Computed values

O4 Sn3 (Pnma) by r2SCAN meta-GGA => E_form -1.57 eV/atom